compound  symmetry  theory  remark  result
Al₂Ga₃N₂Sb₃  Cm  HSE06  -  density of states N(E) averaged over approximately EF ± 0.2 eV 0.052 states/eV per atom
Co₃NbV₂  P4/mmm  HSEsol  doubtful: it relaxed to a cell whose proportions differ from the given one's by over 8%  stiffness matrix element C13 143.0 GPa; stiffness matrix element C33 327.7 GPa; stiffness matrix element C44 121.8 GPa; largest local spin magnetic moment μ_spin 1.831 μ_B; VRH Poisson's ratio 0.278; speed of sound (longitudinal, polycrystalline) 6.517 km/s